| crystal | system | functional | remark | result |
|---|---|---|---|---|
| gas-phase reaction CH3C(O)CHCCH2 → CH3CO + CH2CCH | - | ωB97M(2)//PBE0-D3(BJ) | not checked against measurements | heat of reaction, ΔH, at 298 K 320.0 kJ mol⁻¹ |
| the gas-phase reaction SiH3(OiPr) → SiH3(OH) + propene | - | PBE0-D3(BJ) | not checked against measurements | ΔrH(298 K) 70.0 kJ mol⁻¹; reaction entropy at 298 K and 1 bar 163 J/(mol K) |
| the gas-phase reaction V(tBu)4 → VH(tBu)3 + Me2C=CH2 | - | ωB97M-V//PBE0-D3(BJ) | not checked against measurements | ΔrH(298 K) 78.4 kJ mol⁻¹; ΔG_r at 298 K and 1 bar 19 kJ mol⁻¹; ΔG_r at 500 K and 1 bar -20 kJ mol⁻¹; ΔG_r at 700 K and 1 bar -58 kJ mol⁻¹ |
| gas-phase reaction CH3CHCO → CH2CHCO + H | - | ωB97M(2)//PBE0-D3(BJ) | not checked against measurements | heat of reaction, ΔH, at 298 K 378.1 kJ mol⁻¹ |
| the gas-phase protolysis ScCl3 + CH3CH(CH3)OH → Sc(CH3CH(CH3)O)Cl2 + HCl | - | r2SCAN-D4//ωB97X-D3(BJ) | the same calculation in ωB97M-V missed its lab check on transition metals' reaction enthalpies | reaction enthalpy ΔH_r (298 K) 9.0 kJ mol⁻¹ |
| gas-phase reaction SbH2(NEt2) → SbH3 + EtN=CHMe | - | ωB97M-V//PBE0-D3(BJ) | not checked against measurements | ΔrH(298 K) 48.5 kJ mol⁻¹; ΔG_r at 298 K and 1 bar 0.0 kJ mol⁻¹; ΔG_r at 500 K and 1 bar -34 kJ mol⁻¹; ΔG_r at 700 K and 1 bar -68 kJ mol⁻¹ |
| the gas-phase protolysis Si(CH3)4 + HCl → SiCl(CH3)3 + CH4 | - | PW6B95-D3(BJ)//ωB97X-D3(BJ) | - | reaction enthalpy ΔH_r (298 K) -117.9 kJ mol⁻¹ |
| gas-phase reaction La(NMe2)3 + NH3 → La(NH2)(NMe2)2 + HNMe2 | - | CCSD(T)//PBE0-D3(BJ) | not checked against measurements | ΔrH(298 K) 4.7 kJ mol⁻¹ |
| gas-phase reaction Hf(OtBu)4 + H2S → Hf(OtBu)3(SH) + tBuOH | - | ωB97M(2)//PBE0-D3(BJ) | not checked against measurements | ΔrH(298 K) 37.4 kJ mol⁻¹ |
| the gas-phase abstraction Rh(acac)(cod) + OH → Rh(cyclo[CH2CH2CHCHCH2CHCHCH])(acac) + H2O | acac: acetylacetonate, cod: 1,5-cyclooctadiene | r2SCAN-D4//ωB97X-D3(BJ) | the same calculation in ωB97M-V missed its lab check on transition metals' reaction enthalpies | reaction enthalpy ΔH_r (298 K) -125.5 kJ mol⁻¹ |
| oxidative addition Rh(CH2CHCH2)(CO)(g) + SiH4(g) → RhH(CH2CHCH2)(SiH3)(CO)(g) | - | PW6B95-D3(BJ)//ωB97X-D3(BJ) | the same calculation in ωB97M-V missed its lab check on transition metals' reaction enthalpies; the bond is only partly broken in the product | reaction enthalpy ΔH_r (298 K) -123.1 kJ mol⁻¹ |
| the gas-phase addition MoO2Cl2 + H2O → MoO(OH)2Cl2 | - | r2SCAN-D4//ωB97X-D3(BJ) | not checked against measurements | reaction enthalpy ΔH_r (298 K) -9.8 kJ mol⁻¹ |
| gas-phase reaction CH3C(CH3)NH → CH3C(CH3)N + H | - | r2SCAN-D4//PBE0-D3(BJ) | not checked against measurements | heat of reaction, ΔH, at 298 K 359.1 kJ mol⁻¹ |
| gas-phase reaction TiCp2Cl2 + H2 → TiCp2HCl + HCl | - | CCSD(T)//PBE0-D3(BJ) | not checked against measurements | ΔrH(298 K) 106.0 kJ mol⁻¹ |
| oxidative addition W(CO)5(g) + CH4(g) → WH(CH3)(CO)5(g) | - | ωB97M-V//ωB97X-D3(BJ) | this method missed its lab check on transition metals' reaction enthalpies | reaction enthalpy ΔH_r (298 K) 27.6 kJ mol⁻¹; ΔG_rxn (100 °C, 1 bar) 74.4 kJ mol⁻¹; ΔG_rxn (200 °C, 1 bar) 86.8 kJ mol⁻¹; ΔG_rxn (300 °C, 1 bar) 98.9 kJ mol⁻¹; ΔG_rxn (400 °C, 1 bar) 110.7 kJ mol⁻¹ |
| gas-phase reaction Zn(CH3)2 + N2H4 → Zn(NH2NH)(CH3) + CH4 | - | ωB97M-V//ωB97X-D3(BJ) | - | reaction enthalpy ΔH_r (298 K) -32.0 kJ mol⁻¹; ΔG_rxn (100 °C, 1 bar) -29.8 kJ mol⁻¹; ΔG_rxn (200 °C, 1 bar) -29.0 kJ mol⁻¹; ΔG_rxn (300 °C, 1 bar) -28.1 kJ mol⁻¹; ΔG_rxn (400 °C, 1 bar) -27.2 kJ mol⁻¹ |
| gas-phase reaction Mg(vinyl)2 → MgH(vinyl) + C2H2 | - | ωB97M-V//PBE0-D3(BJ) | not checked against measurements | ΔrH(298 K) 159.5 kJ mol⁻¹; ΔG_r at 298 K and 1 bar 123 kJ mol⁻¹; ΔG_r at 500 K and 1 bar 95 kJ mol⁻¹; ΔG_r at 700 K and 1 bar 66 kJ mol⁻¹ |
| exchange reaction PtCl2(CO)2(g) + SiH(CH3)3(g) → PtHCl(CO)2(g) + SiCl(CH3)3(g) | - | ωB97M-V//ωB97X-D3(BJ) | not checked against measurements | reaction enthalpy ΔH_r (298 K) -97.7 kJ mol⁻¹; ΔG_rxn (100 °C, 1 bar) -102.6 kJ mol⁻¹; ΔG_rxn (200 °C, 1 bar) -104.0 kJ mol⁻¹; ΔG_rxn (300 °C, 1 bar) -105.5 kJ mol⁻¹; ΔG_rxn (400 °C, 1 bar) -107.0 kJ mol⁻¹ |
| protonolysis reaction MoF6 + HN(CH3)2 → Mo(N(CH3)2)F5 + HF in the gas phase | - | CCSD(T)//ωB97X-D3(BJ) | the same calculation in ωB97M-V missed its lab check on transition metals' reaction enthalpies | reaction enthalpy ΔH_r (298 K) -42.8 kJ mol⁻¹ |
| gas-phase reaction MoOF4 + Si(NH2)(OSiH3)3 → Mo(NHSi(OSiH3)3)(OH)F4 | second reactant: a molecular model of an amino group on oxide; surface modeled: silicon oxynitride | PW6B95-D3(BJ)//ωB97X-D3(BJ) | not checked against measurements | reaction enthalpy ΔH_r (298 K) 41.5 kJ mol⁻¹ |
| the gas-phase ligand exchange MoCp2Cl2 + AlH3 → MoHCp2Cl + AlH2Cl | - | r2SCAN-D4//ωB97X-D3(BJ) | not checked against measurements | reaction enthalpy ΔH_r (298 K) -120.6 kJ mol⁻¹ |
| the gas-phase reaction SiI3N(C(CH3)(NCH(CH3)2))(CH(CH3)2) → SiI3NHCH(CH3)2 + CH3CH(CH3)NCCH2 | - | r2SCAN-D4//PBE0-D3(BJ) | not checked against measurements | heat of reaction, ΔH, at 298 K 137.4 kJ mol⁻¹ |
| gas-phase reaction Al(MeCp) → Al + MeCp | - | PBE0-D3(BJ) | not checked against measurements | heat of reaction, ΔH, at 298 K 379.7 kJ mol⁻¹; reaction entropy at 298 K and 1 bar 148 J/(mol K) |
| the gas-phase reaction HfCl4 + Si(OH)(NH2)3 → Hf(OSi(NH2)3)Cl3 + HCl | second reactant: a molecular model of a silanol on nitride; surface modeled: silicon nitride | PW6B95-D3(BJ)//ωB97X-D3(BJ) | not checked against measurements; the new group bends back onto the metal, which a surface may not allow | reaction enthalpy ΔH_r (298 K) -45.6 kJ mol⁻¹ |
| exchange reaction PtF6(g) + BH3(g) → PtHF5(g) + BH2F(g) | - | PBE0-D3(BJ)//ωB97X-D3(BJ) | not checked against measurements; a species has a lower, rearranged form; strong spin-orbit coupling is left out | reaction enthalpy ΔH_r (298 K) -248.2 kJ mol⁻¹ |
| the gas-phase silylation IrCl(CO)3 + Si2H6 → Ir(SiH3)(CO)3 + SiH3Cl | - | r2SCAN-D4//ωB97X-D3(BJ) | not checked against measurements | reaction enthalpy ΔH_r (298 K) -53.5 kJ mol⁻¹ |
| the gas-phase protolysis Mo(N(CH3)2)4 + CH3OH → Mo(N(CH3)2)3(CH3O) + HN(CH3)2 | - | r2SCAN-D4//ωB97X-D3(BJ) | the same calculation in ωB97M-V missed its lab check on transition metals' reaction enthalpies | reaction enthalpy ΔH_r (298 K) -18.5 kJ mol⁻¹ |
| gas-phase reaction CH3C(CH3)O → CH3C(CH2)O + H | - | ωB97M(2)//PBE0-D3(BJ) | not checked against measurements | heat of reaction, ΔH, at 298 K 405.4 kJ mol⁻¹ |
| the gas-phase reaction SiH4 + H2O → SiH3(OH) + H2 | - | r2SCAN-D4//PBE0-D3(BJ) | - | ΔrH(298 K) -71.6 kJ mol⁻¹ |
| gas-phase reaction OCHNCO → HCO + NCO | - | ωB97M-V//PBE0-D3(BJ) | not checked against measurements | heat of reaction, ΔH, at 298 K 389.7 kJ mol⁻¹ |
| gas-phase reaction NbCp(CO)4 → NbCp(CO)3 + CO | - | r2SCAN+rVV10//PBE0-D3(BJ) | not checked against measurements; a ground state's spin is unsure | heat of reaction, ΔH, at 298 K 215.5 kJ mol⁻¹ |
| gas-phase reaction GaH2(OiPr) → GaH3 + Me2CO | - | ωB97M(2)//PBE0-D3(BJ) | not checked against measurements | ΔrH(298 K) 117.1 kJ mol⁻¹ |